Calculated properties

ordered Sn<sub>0.125</sub>Si<sub>0.875</sub> (P-4m2) / PET-MAD-S 1.6 (machine-learned potential) / V/N 21.8 Å³/atom
HfNi<sub>3</sub> (Pm-3m) / DFT (PBEsol) / bulk modulus B 201 GPa